Computed values

## amorphous InGaZnO4 quenched at 3 K/ps, O atom (bonded to 3 In and 1 Ga; 3.32 Å from the defect) at an O vacancy (charge +2; the missing O was bonded to 3 In; nearest metals In at 1.9 Å, In at 2.3 Å, In at 2.3 Å, Ga at 3.0 Å and Ga at 3.5 Å)
r2SCAN results
remark: not checked against measurements; a learned potential made the glass; without the cell's charged background, about 0.2 eV higher per unit of positive charge; with the core hole its sign may differ
ΔE_B(O 1s, initial state) with respect to the pristine-film O average: -0.08 eV
change in the atom's initial-state O 1s binding energy on introducing the defect: -0.07 eV

## a-InGaO (In:Ga = 3:1), O atom (bonded to 3 In; 1.91 Å from the defect) at an O vacancy holding two H (charge +2; as one H on metal and a hydroxyl; the missing O was bonded to 3 In; nearest metals In at 1.8 Å, In at 2.2 Å, In at 2.3 Å, In at 3.7 Å and In at 3.7 Å)
r2SCAN results
remark: not checked against measurements; a learned potential made the glass; without the cell's charged background, about 0.2 eV higher per unit of positive charge; with the core hole its sign may differ
ΔE_B(O 1s, initial state) with respect to the pristine-film O average: -0.14 eV
change in the atom's initial-state O 1s binding energy on introducing the defect: 0.40 eV

## amorphous InGaZnO_x (In/Ga/Zn molar ratio 1/1/2), O atom (bonded to 2 In, 1 Ga and 1 Zn; 3.59 Å from the defect) at interstitial H (charge -1; as H on metal; nearest metals Zn at 1.7 Å, In at 1.9 Å, Ga at 2.9 Å, Zn at 3.4 Å and Zn at 3.5 Å)
r2SCAN results
remark: not checked against measurements; a learned potential made the glass; usually not the lowest form at this charge; without the cell's charged background, about 0.2 eV higher per unit of positive charge; with the core hole its sign may differ
ΔE_B(O 1s, initial state) with respect to the pristine-film O average: 0.23 eV
change in the atom's initial-state O 1s binding energy on introducing the defect: -0.05 eV

## amorphous InGaZnO_x (In/Ga/Zn molar ratio 2/1/1), O atom (neighbours Ga at 2.03 Å (which has 5 O), In at 2.03 Å (4 O), In at 2.27 Å (5 O), In at 2.28 Å (5 O); 2.56 Å from the defect) at an O vacancy holding one H (charge +1; as H on metal; the missing O was bonded to 4 In; nearest metals In at 2.0 Å, In at 2.3 Å, In at 2.5 Å, In at 2.7 Å and In at 3.6 Å)
r2SCAN results
remark: not checked against measurements; a learned potential made the glass; without the cell's charged background, about 0.2 eV higher per unit of positive charge; with the core hole its sign may differ
ΔE_B(O 1s, initial state) with respect to the pristine-film O average: 0.65 eV
change in the atom's initial-state O 1s binding energy on introducing the defect: 0.57 eV

## amorphous In-Zn oxide (In:Zn = 1:5), O atom (bonded to 1 In and 3 Zn; 3.87 Å from the defect) at interstitial H (charge +1; as a hydroxyl; nearest metals Zn at 2.4 Å, Zn at 2.5 Å, Zn at 2.6 Å, Zn at 2.6 Å and Zn at 2.7 Å)
r2SCAN results
remark: not checked against measurements; a learned potential made the glass; includes a lasting rearrangement of the glass; without the cell's charged background, about 0.2 eV higher per unit of positive charge; with the core hole its sign may differ
ΔE_B(O 1s, initial state) with respect to the pristine-film O average: -0.25 eV
change in the atom's initial-state O 1s binding energy on introducing the defect: -0.12 eV

## amorphous InGaZnO_x (In/Ga/Zn molar ratio 3/1/2), O atom (bonded to 2 In and 2 Zn; 3.62 Å from the defect) at an O vacancy (charge 0; the missing O was bonded to 2 In, 1 Ga and 1 Zn; nearest metals In at 1.5 Å, In at 1.7 Å, Ga at 2.3 Å, Zn at 2.9 Å and Ga at 3.4 Å)
r2SCAN results
remark: not checked against measurements; a learned potential made the glass; includes a lasting rearrangement of the glass; with the core hole its sign may differ
ΔE_B(O 1s, initial state) with respect to the pristine-film O average: 0.22 eV
change in the atom's initial-state O 1s binding energy on introducing the defect: -0.16 eV

## In2O3 in the amorphous phase, O atom (bonded to 3 In; 2.33 Å from the defect) at interstitial H (charge +1; as a hydroxyl; nearest metals In at 2.7 Å, In at 2.7 Å, In at 2.7 Å, In at 2.8 Å and In at 2.9 Å)
r2SCAN results
remark: not checked against measurements; a learned potential made the glass; without the cell's charged background, about 0.2 eV higher per unit of positive charge; with the core hole its sign may differ
ΔE_B(O 1s, initial state) with respect to the pristine-film O average: 0.06 eV
change in the atom's initial-state O 1s binding energy on introducing the defect: 0.12 eV

## amorphous InGaZnO_x (In/Ga/Zn molar ratio 1/3/2), O atom (bonded to 3 Ga and 1 Zn; to 2 Ga and 1 Zn without the defect; 2.51 Å from the defect) at an O vacancy holding two H (charge 0; as two H on metals; the missing O was bonded to 2 Ga and 1 Zn; nearest metals Ga at 1.9 Å, Ga at 2.0 Å, Zn at 2.2 Å, Ga at 3.1 Å and Ga at 3.2 Å)
r2SCAN results
remark: not checked against measurements; a learned potential made the glass; with the core hole its sign may differ
ΔE_B(O 1s, initial state) with respect to the pristine-film O average: -0.20 eV
change in the atom's initial-state O 1s binding energy on introducing the defect: -0.04 eV